Simulation summary

amorphous InGaZnO4, Ga atom (neighbours O at 1.83, 1.84 and 1.92 Å; H at 1.62 Å; nearest metal In at 3.08 Å; 1.62 Å from the defect) at an O vacancy holding one H (charge +1; as H on metal; the missing O was bonded to 2 In and 1 Ga; nearest metals Ga at 1.8 Å, In at 2.2 Å, In at 3.0 Å, Ga at 3.7 Å and Ga at 3.7 Å) | r2SCAN ΔSCF (remark: not checked against measurements; a learned potential made the glass; without the cell's charged background, about 0.2 eV higher per unit of positive charge) | core-level Ga 2p binding-energy shift (relative to its element's mean in the defect-free film): 0.33 eV